Calculated properties

formula  space group  method  result
MgGeP  R-3m  DFT-r2SCAN  wavelength (dip in reflectance) 630 nm; reflectance (dip in reflectance) 25 %
Zr5FeSn3  P63/mcm  DFT-r2SCAN  electrons per atom (filled shells, Zr 4d) 3.2; band centre from the Fermi level (filled shells, Zr 4d) -1.68 eV; electrons per atom (filled shells, Fe 3d) 6.7; band centre from the Fermi level (filled shells, Fe 3d) -2.22 eV; electrons per atom (filled shells, Sn 5s) 1.3; band centre from the Fermi level (filled shells, Sn 5s) -7.78 eV
silver chromium oxide (Ag2CrO4)  I-42m  r2SCAN shifted to the HSE06 gap  refractive index at long wavelengths 2.26; electronic permittivity 5.12; refractive index at 589 nm 2.68; birefringence at long wavelengths 0.073; birefringence at 589 nm 0.449; onset of direct absorption at 1 per μm 2.14 eV
cesium palladium telluride (CsPd2Te3)  P-3m1  r2SCAN+rVV10  hole mass (in the ab plane) 0.56 m_e; hole mass (along c) 1.1 m_e